First-principles data

crystal & space group & case & method & remark & E$_f$ [eV per atom] \\
\hline
orthorhombic HfFeH & Pmma, #51 & - & PBEsol & - & -0.38 \\
Mn2Co3Si & P-3m1 & - & PBEsol & - & -0.32 \\
rhombohedral In$_4$Al$_3$P$_4$Sb$_3$ & R3m, #160 & - & PBEsol & - & -0.17 \\
rhombohedral KBiSTe & R3m, #160 & R3m ordering, 50% unlike pairs & PBEsol & - & -0.68 \\
monoclinic K$_4$NiPdTe$_4$ & C2/m, #12 & - & HSE06 & - & -0.91 \\
orthorhombic FeCo$_5$Ga$_6$ & Immm, #71 & - & r²SCAN & - & -0.16 \\
tetragonal VRhPd$_6$ & P4/mmm, #123 & - & SevenNet-l3i5 (machine-learned potential) & - & -0.08 \\
monoclinic LuTi$_3$C$_3$ & Cc, #9 & - & r²SCAN+SOC & doubtful: it includes the strain energy of another functional's geometry & -0.68 \\